Pt2Pd3 in I4/mmm, +1.5% (110) biaxial strain, out-of-plane dimension fixed by SevenNet-l3i5 (machine-learned potential) -> energy relative to the unstrained cell 8.234 meV/atom, mean in-plane stress, positive in tension 5.410 GPa
Bi2O2Se in I4/mmm, -0.5% uniaxial strain along [100] by r2SCAN+D3(BJ) -> energy relative to the unstrained cell 0.192 meV/atom, uniaxial stress, positive in tension -0.666 GPa
cubic ScN, (110) biaxial strain, ε = -3% by r2SCAN -> energy relative to the unstrained cell 33.74 meV/atom, mean in-plane stress, positive in tension -16.55 GPa
BeCdSn2SbAs3 in Cm, (001) biaxial strain, ε = -3.6% by SevenNet-0 (machine-learned potential) -> energy relative to the unstrained cell 11.84 meV/atom, mean in-plane stress, positive in tension -1.945 GPa
tetra-auricupride (AuCu), -0.8% strain applied along the [001] axis by EAM (force field) -> energy relative to the unstrained cell 0.068 meV/atom, uniaxial stress, positive in tension -0.182 GPa
Ba3P2O2Se6 in P-3m1, (0001) biaxial strain, ε = -1.5% by PET-OMat-S (machine-learned potential) -> energy relative to the unstrained cell 1.862 meV/atom, mean in-plane stress, positive in tension -0.715 GPa
K2CuIrH6 in P-3m1, (0001) biaxial strain, ε = +0.5% by vdW-DF-cx -> energy relative to the unstrained cell 0.115 meV/atom, mean in-plane stress, positive in tension 0.271 GPa
AlN in F-43m, -0.75% uniaxial strain along [111] by LDA -> energy relative to the unstrained cell 0.840 meV/atom, uniaxial stress, positive in tension -3.250 GPa
InGa2AlAs4 in Pmm2, -0.8% biaxial strain in the (001) plane by PET-OMAD-S (machine-learned potential) -> energy relative to the unstrained cell 0.849 meV/atom, mean in-plane stress, positive in tension -0.709 GPa
ordered Si0.5Ge0.5O2 in P1, +1% (100) biaxial strain, out-of-plane dimension fixed by r2SCAN -> energy relative to the unstrained cell 0.734 meV/atom, mean in-plane stress, positive in tension 0.847 GPa
Sr2SiF8 in C2/m, +3% strain applied along the [001] axis by r2SCAN+D4 -> energy relative to the unstrained cell 4.328 meV/atom, uniaxial stress, positive in tension 3.225 GPa
Ba2ZnF6 in P-3m1, +0.75% strain applied along the [0001] axis by PBEsol -> energy relative to the unstrained cell 0.201 meV/atom, uniaxial stress, positive in tension 0.601 GPa
Mg2Pb3S5 in R-3m, [1-100] axis strained by +2%, remaining dimensions unchanged by MACE-MPA-0 (machine-learned potential) -> energy relative to the unstrained cell 2.279 meV/atom, uniaxial stress, positive in tension 1.535 GPa
Mg3BN3 in P4/mmm, +1.2% strain applied along the [001] axis by PET-OMat-S (machine-learned potential) -> energy relative to the unstrained cell 0.980 meV/atom, uniaxial stress, positive in tension 2.406 GPa
ordered Ba0.5Sr0.5O2 in Cmmm, +1% (100) biaxial strain, out-of-plane dimension fixed by MACE-MPA-0 (machine-learned potential) -> energy relative to the unstrained cell 1.909 meV/atom, mean in-plane stress, positive in tension 1.825 GPa
Sr2Au in Pnnm, +2.4% biaxial strain in the (010) plane by PET-MAD-S 1.6 (machine-learned potential) -> energy relative to the unstrained cell 3.633 meV/atom, mean in-plane stress, positive in tension 0.565 GPa
Pb5S4Te in R-3m, -1% biaxial strain in the (11-20) plane by PBEsol -> energy relative to the unstrained cell 1.799 meV/atom, mean in-plane stress, positive in tension -1.080 GPa
ordered Cd0.2Zn0.8Se0.4Te0.6 in R3m, +1% strain applied along the [1-100] axis by Stillinger-Weber (force field) -> energy relative to the unstrained cell 0.574 meV/atom, uniaxial stress, positive in tension 0.676 GPa
YAlN2 in P3m1, -1.5% biaxial strain in the (10-10) plane, other dimensions held by PBEsol -> energy relative to the unstrained cell 6.646 meV/atom, mean in-plane stress, positive in tension -5.024 GPa
ordered Ge0.5Si2Sn0.5C2 in I-4, +1.5% strain applied along the [001] axis by PBEsol -> energy relative to the unstrained cell 2.036 meV/atom, uniaxial stress, positive in tension 3.370 GPa
ordered Ga0.5Al0.5P0.5As0.5 in R3m, [0001] axis strained by -3%, remaining dimensions unchanged by r2SCAN -> energy relative to the unstrained cell 10.80 meV/atom, uniaxial stress, positive in tension -5.362 GPa
BaPt2As in I-42d, -2% strain applied along the [110] axis by HSE06 -> energy relative to the unstrained cell 1.012 meV/atom, uniaxial stress, positive in tension -0.606 GPa
Cu2Sc2STe3 in C2, +1.5% biaxial strain in the (100) plane by PBEsol -> energy relative to the unstrained cell 2.892 meV/atom, mean in-plane stress, positive in tension 1.358 GPa
ordered Ge0.5Si0.5C in P-4m2, (001) biaxial strain, ε = -1.2% by PET-OMAD-S (machine-learned potential) -> energy relative to the unstrained cell 3.851 meV/atom, mean in-plane stress, positive in tension -4.715 GPa